Simulation summary

Compound	Space group	Case	Method	Result
Bi2FeRuO6	R3	1 + 1 superlattice	revTPSS	density of states N(E) averaged over approximately E$_F$ ± 0.4 eV 0.633 states/eV per atom; degree of spin polarisation around E$_F$ 4.29 %; largest atomic spin magnetic moment 3.748 μB
ScInGa$_2$O$_6$	P$\bar{6}$m2	2/2 superlattice	LDA	calculated electronic band gap 1.92 eV